* samarium ferrite (Pnma), (100)-oriented surface, 10.6 Å film: PBEsol (remark: doubtful) mean nearest-neighbor separation 1.964 Å, slab thickness between the outermost nuclei 9.900 Å, shortest interatomic distance 1.787 Å
* Ba$_{2}$CaUO$_{6}$ (P2$_{1}$/c), (010)-oriented surface, 12.2 Å film: HSE06 mean nearest-neighbor separation 2.160 Å, slab thickness between the outermost nuclei 11.15 Å, shortest interatomic distance 1.908 Å
* Ga$_{5}$NP$_{4}$ (Imm2), (100)-oriented surface, 3.7 Å film: r²SCAN mean nearest-neighbor separation 2.113 Å, slab thickness between the outermost nuclei 3.056 Å, shortest interatomic distance 1.848 Å
* Pt$_{2}$CuIn$_{4}$ (R$\bar{3}$m), (11$\bar{2}$0)-oriented surface, 6.4 Å film: r²SCAN mean nearest-neighbor separation 2.655 Å, slab thickness between the outermost nuclei 4.573 Å, shortest interatomic distance 2.587 Å
* TiNiAl2, (001) film, about 12 Å thick (on the ordered crystal's own axes), with Ag for the outermost Al: PBEsol mean nearest-neighbor separation 2.438 Å, distance between the outermost atomic planes 12.07 Å, nearest-neighbor distance between a substituted site and the rest of the film 2.570 Å
* strontium digermanide (R$\bar{3}$m), (11$\bar{2}$0)-oriented surface, 8.2 Å film: r²SCAN mean nearest-neighbor separation 2.672 Å, slab thickness between the outermost nuclei 6.639 Å, shortest interatomic distance 2.415 Å
* antimony monophosphide (P$\bar{1}$), free-standing 2D crystal, 2 layers: r²SCAN+D3(BJ) mean nearest-neighbor separation 2.390 Å, distance between the outermost atomic planes 8.145 Å, mean interlayer spacing ⟨d⟩ 5.423 Å
* Zr$_{2}$Ge (I4/mcm), (101)-oriented surface, 4.2 Å film: r²SCAN mean nearest-neighbor separation 2.799 Å, slab thickness between the outermost nuclei 2.578 Å, shortest interatomic distance 2.790 Å
* NiAg$_{2}$Zn$_{5}$ (I4/mmm), (100)-oriented surface, 8.0 Å film: r²SCAN mean nearest-neighbor separation 2.519 Å, slab thickness between the outermost nuclei 6.857 Å, shortest interatomic distance 2.368 Å
* Sc$_{4}$Zn$_{3}$Al (R$\bar{3}$m), (11$\bar{2}$0)-oriented surface, 7.0 Å film: r²SCAN mean nearest-neighbor separation 2.840 Å, slab thickness between the outermost nuclei 5.059 Å, shortest interatomic distance 2.790 Å
* RbCuCl3 (I4/mmm), (100) surface, 10.2 Å film: r²SCAN mean nearest-neighbor separation 2.447 Å, slab thickness between the outermost nuclei 9.955 Å, shortest interatomic distance 2.165 Å
* YZr$_{2}$N$_{3}$ (I4/mmm), (001)-oriented surface, 20.9 Å film: r²SCAN mean nearest-neighbor separation 2.247 Å, slab thickness between the outermost nuclei 18.76 Å, shortest interatomic distance 2.125 Å